Tl2Cd3PuF12 in R-3m by r²SCAN+U => V/N 21 Å³/atom
MnPt2Cu6 in C2/m by r2SCAN meta-GGA => elastic modulus c46 -0.9 GPa
Hg2MnTi2S6 in C2/m by r²SCAN+rVV10 => abs(m_spin) on Mn (SOC) 2.90 μ_B, total ms (with SOC) 2.78 μB per formula unit
cesium tetrabromozincate (Cs2ZnBr4) in Pnma by r²SCAN+rVV10 => bulk modulus 15 GPa
BaCuCrF7 in C2 by r²SCAN+U => me* 25.00 m0
Hf3Pd2Al7 in R-3m by r2SCAN meta-GGA => electronic density of states at the Fermi level N(EF) 0.26 per eV per atom
Sc5MgAu4 in P4/mmm by r2SCAN meta-GGA => partial DOS of Sc 3d states at EF per eV and Sc atom 0.92, partial DOS of Au 5d states at EF per eV and Au atom 0.10
TlAgI3 in P2_1/m by r²SCAN+rVV10 => average Bader charge of Tl 0.62 e, average Bader charge of Ag 0.36 e, average Bader charge of I -0.33 e